With DFT (PBEsol), we obtain for PtCo (space group R-3m) a D(E) averaged from about 0.2 eV below to about 0.2 eV above EF of 1.015 states/eV per atom, an average Fermi velocity of 4.045 10⁵ m/s, a spin polarization near the Fermi level of -63.59 % and a max. atomic spin moment ms of 1.837 μ_B. Experiment gives PtCo (CuAuI type, P4/mmm) an ordered moment of 1.6 μB (for Co, ordered).
Calculations on CoSe (space group P63/mmc) with DFT (PBEsol) yield a D(E) averaged from about 0.2 eV below to about 0.2 eV above EF of 0.921 states/eV per atom.
With DFT (PBEsol), we obtain for the (110) surface of SnAgNi2 (space group Fm-3m) (8.6-Å-thick slab) a D(E) averaged from about 0.2 eV below to about 0.2 eV above EF of 0.599 states/eV per atom.
With DFT-LDA, we obtain for Ni3Pt (space group C2/c) a D(E) averaged from about 0.2 eV below to about 0.2 eV above EF of 1.706 states/eV per atom, a spin polarization near the Fermi level of -71.84 % and a max. atomic spin moment ms of 0.671 μ_B.
Calculations on NbTaAsP (space group Imm2) with DFT (PBE) yield a D(E) averaged from about 0.2 eV below to about 0.2 eV above EF of 0.159 states/eV per atom.
With DFT-LDA, we obtain for the (100) surface of Si3C2Ge (space group I-4m2) (4.9-Å-thick slab) a D(E) averaged from about 0.2 eV below to about 0.2 eV above EF of 0.300 states/eV per atom.
Calculations on SnTaS2Se2 (space group Pm) with optB86b-vdW yield a D(E) averaged from about 0.2 eV below to about 0.2 eV above EF of 0.416 states/eV per atom.
With DFT-LDA, we obtain for the (111) surface of L12 MnPt3 (space group Pm-3m) (20.1 Å film) a D(E) averaged from about 0.2 eV below to about 0.2 eV above EF of 0.964 states/eV per atom, a spin polarization near the Fermi level of 21.74 % and a max. atomic spin moment ms of 3.771 μ_B.
With DFT-LDA, we obtain for the (110) surface of Al2CuNi (space group P4/mmm) (6.2-Å-thick slab) a D(E) averaged from about 0.2 eV below to about 0.2 eV above EF of 0.389 states/eV per atom.
Calculations on the (100) surface of Cu4AgCo2 (space group C2/m) (15.8-Å-thick slab) with DFT (PBE) yield a D(E) averaged from about 0.2 eV below to about 0.2 eV above EF of 0.762 states/eV per atom, a spin polarization near the Fermi level of -60.33 % and a max. atomic spin moment ms of 1.764 μ_B.
With DFT-LDA, we obtain for a film with its surfaces parallel to the (001) planes of BiSn (ca. 10 Å thick, outermost tin exchanged for gallium) a D(E) averaged from about 0.2 eV below to about 0.2 eV above EF of 0.475 states/eV per atom.
Calculations on the (100) surface of MoTi (space group Cmmm) (11.1-Å-thick slab) with DFT-LDA yield a D(E) averaged from about 0.2 eV below to about 0.2 eV above EF of 1.376 states/eV per atom.
Calculations on the (100) surface of SnCu2Ag (space group Ama2) (6.7-Å-thick slab) with DFT (PBE) yield a D(E) averaged from about 0.2 eV below to about 0.2 eV above EF of 0.402 states/eV per atom.
Calculations on FeB-type NiY (space group Pnma) with DFT (PBEsol) yield a D(E) averaged from about 0.2 eV below to about 0.2 eV above EF of 0.750 states/eV per atom.
With DFT (r2SCAN), we obtain for ZnCdPt2 (space group P4/mmm) a D(E) averaged from about 0.2 eV below to about 0.2 eV above EF of 0.224 states/eV per atom and an average Fermi velocity of 10.90 10⁵ m/s.
With DFT (PBEsol), we obtain for the (010) surface of Mo2C (space group Pbcn) (9.0-Å-thick slab) a D(E) averaged from about 0.2 eV below to about 0.2 eV above EF of 0.699 states/eV per atom.
Calculations on the (001) surface of Tc (space group Fm-3m) (9.7-Å-thick slab) with DFT (PBE) yield a D(E) averaged from about 0.2 eV below to about 0.2 eV above EF of 1.229 states/eV per atom.
Calculations on the (100) surface of Ni2Cu5 (space group C2/m) (8.2 Å film) with DFT (PBE) yield a D(E) averaged from about 0.2 eV below to about 0.2 eV above EF of 0.659 states/eV per atom.
Calculations on the (100) surface of TiNiSi2 (space group Pmmn) (3.8 Å film) with DFT-LDA yield a D(E) averaged from about 0.2 eV below to about 0.2 eV above EF of 0.761 states/eV per atom.
With DFT (PBE), we obtain for half-Heusler BiNiMg a D(E) averaged from about 0.2 eV below to about 0.2 eV above EF of 0.494 states/eV per atom and an average Fermi velocity of 6.507 10⁵ m/s.
With DFT (PBEsol), we obtain for a film with its surfaces parallel to the (0001) planes of Mo5W2 (~13 Å thick ({111} of the parent cubic lattice), outermost Mo replaced by Ta) a D(E) averaged from about 0.2 eV below to about 0.2 eV above EF of 0.786 states/eV per atom.
Calculations on AuCdSn8 (space group C222) with DFT (PBEsol) (remark: doubtful) yield a D(E) averaged from about 0.2 eV below to about 0.2 eV above EF of 0.348 states/eV per atom.
Calculations on Ga2Pd2Sm (space group I4/mmm) with DFT-LDA yield a D(E) averaged from about 0.2 eV below to about 0.2 eV above EF of 2.421 states/eV per atom, a spin polarization near the Fermi level of 78.49 % and a max. atomic spin moment ms of 5.458 μ_B.
Calculations on the (100) surface of AlSb (space group Cmcm) (8.2-Å-thick slab) with PBE+D4+SOC (remark: doubtful) yield a D(E) averaged from about 0.2 eV below to about 0.2 eV above EF of 0.503 states/eV per atom.
Calculations on the (110) surface of CdCu2 (space group I4/mmm) (4.4 Å film) with DFT (PBE) yield a D(E) averaged from about 0.2 eV below to about 0.2 eV above EF of 0.384 states/eV per atom.
With DFT (PBEsol), we obtain for Ni2YB2C (space group I4/mmm) a D(E) averaged from about 0.2 eV below to about 0.2 eV above EF of 0.479 states/eV per atom.
Calculations on the (001) surface of MoWC (space group P21/c) (12.1-Å-thick slab) with DFT-LDA yield a D(E) averaged from about 0.2 eV below to about 0.2 eV above EF of 0.574 states/eV per atom.
With DFT (PBEsol), we obtain for the (110) surface of B2 CoFe (space group Pm-3m) (11.9 Å film) a D(E) averaged from about 0.2 eV below to about 0.2 eV above EF of 0.654 states/eV per atom, a spin polarization near the Fermi level of -49.97 % and a max. atomic spin moment ms of 2.840 μ_B.
With DFT (PBE), we obtain for the (010) surface of h-Al2Ti (12.0-Å-thick slab) a D(E) averaged from about 0.2 eV below to about 0.2 eV above EF of 0.449 states/eV per atom.
With DFT (PBE), we obtain for AuSe (space group C2/m) a D(E) averaged from about 0.2 eV below to about 0.2 eV above EF of 0.171 states/eV per atom and an average Fermi velocity of 5.172 10⁵ m/s.
Calculations on the (100) surface of CuMgSe2 (space group Pmn21) (6.0-Å-thick slab) with DFT (PBEsol) yield a D(E) averaged from about 0.2 eV below to about 0.2 eV above EF of 0.720 states/eV per atom.
With DFT (r2SCAN), we obtain for the (110) surface of Ni2CoFe (space group Pmmm) (8.0-Å-thick slab) a D(E) averaged from about 0.2 eV below to about 0.2 eV above EF of 0.706 states/eV per atom, a spin polarization near the Fermi level of -60.39 % and a max. atomic spin moment ms of 3.069 μ_B.